First-principles data

When CsTl3F4 (Cmm2) is calculated with r2SCAN, the total magnetic moment per atom is 0.00 μB per atom.
We ran HSE06 on Tl2HgO2 (C2/m) and found that its calculated band-gap energy is 1.85 eV.
We ran r2SCAN on LiCo(PO4)F (P-1) and found that its mass per unit volume is 3.87 g/cm³, its decomposition energy ΔEd (compound minus competing phases) is 2 meV/atom and its energy of cohesion is 4.94 eV per atom.
We ran r2SCAN on Li3Fe5S8 (Pm) (remark: the magnetic order is undecided) and found that its total magnetic moment per atom is 0.00 μB per atom.
When YUO4 (R-3m) is calculated with PBE, the calculated band-gap energy is 0.00 eV.
When RuOsTe4 (P21/c) is calculated with r2SCAN, the average volume per atom is 22.3 Å³/atom.
When LuMn4Si2 (Cmmm) (double counting: fixed, kelvin: 600) is calculated with PBEsol+DMFT at 600 K with a fixed double counting, paramagnetic, the DMFT gap in the paramagnetic phase is 0.0 eV, the maximum single-axis long-lived local moment of the paramagnetic phase from DMFT is 2.5 Bohr magnetons and the largest DMFT instantaneous on-site magnetic moment (z component) is 3.00 Bohr magnetons.
We ran r2SCAN on Cr5Ga2Si (I4/mcm) and found that its mass per unit volume is 6.33 g/cm³, its energy of cohesion is 3.56 eV per atom and its DOS(EF) is 0.634 per eV per atom.
When Bi2TaO4F3 (Cm) is calculated with HSE06, the calculated minimum direct band gap is 4.06 eV.
We ran r2SCAN on Cd2SiTe4 (I-4) and found that its average volume per atom is 33.2 Å³/atom.
We ran DD-r2SCANH with spin-orbit coupling on Rb2GeBr6 (P-3m1) and found that its calculated band-gap energy is 2.73 eV.
When RbLuHfO4 (Pmmn) is calculated with HSEsol, the calculated band-gap energy is 5.43 eV.
When AgYS2 (R-3m) is calculated with HSE06, the calculated minimum direct band gap is 3.32 eV.
We ran r2SCAN on TaNbCo (Fmmm) and found that its total magnetic moment per atom is 0.00 μB per atom.
We ran PBEsol on TlAgPb2F6 (P-3m1) and found that its average volume per atom is 17.7 Å³/atom.
When Li3Ti4O9 (C2/m) is calculated with r2SCAN, the ΔHf is -3.05 eV per atom.
When Cs3CoCl5 (I4/mcm) is calculated with r2SCAN+rVV10, the calculated minimum direct band gap is 2.19 eV.
When Ba3Al2O6 (P-1) is calculated with r2SCAN, the ΔHf is -3.11 eV per atom. Experiment gives Ba3Al2O6 (Pa-3) a formation enthalpy of -3508.3 kJ/mol, or -3.3056 eV/atom (298 K).
We ran r2SCAN with spin-orbit coupling on cubic RbGeBr3 and found that its electronic band gap (r2SCAN meta-GGA, SOC included) is 0.30 eV.
When (As2I4)(NH3) (P1) is calculated with r2SCAN+D4, the calculated band-gap energy is 1.59 eV.
When ZrCuAl2 (R-3m) is calculated with the learned potential PET-MAD, at its own relaxed structure and not DFT's, the volume after relaxation with a machine learning potential is 15.85 Å³/atom, the formation energy from a machine learning potential at its own optimized geometries is -0.520 eV per atom and the energy relative to competing phases from a machine-learning potential at its own optimized geometries is -5 meV/atom.
We ran r2SCAN on Al3Sn7 (C2/m) and found that its mass per unit volume is 4.96 g/cm³, its energy of cohesion is 3.28 eV per atom and its DOS(EF) is 0.15 per eV per atom.
We ran r2SCAN+U on CoFe2O4 (P4122) and found that its average volume per atom is 10.6 Å³/atom.
When MgMo2S4 (P-1) is calculated with HSE06, the calculated band-gap energy is 1.26 eV.